{"formula": "V3Al", "sg": "P4/mmm, tetragonal", "case": "-1.6% isotropic strain within the (100) plane", "xc": "MACE-MPA-0 (machine-learned potential)", "strain-induced change in total energy [meV per atom]": 3.884, "mean in-plane normal stress in the tension-positive convention [GPa]": -2.844}
{"formula": "Si7C", "sg": "P-4m2, tetragonal", "xc": "PBEsol", "remark": "without LO-TO splitting", "highest-frequency Γ mode without LO–TO splitting [cm^-1]": 568}